formula  space group  system  method  result
W₂SeTe₃  Pm  2D sheet, 1-layer-thick film  optB88-vdW  energy of formation 0.0 eV/atom
AlRu₂Ta  P4/mmm  -  DFT (PBEsol)  density of states within about 0.2 eV of the Fermi level 0.235 states/eV per atom; mean Fermi velocity 4.582 10⁵ m/s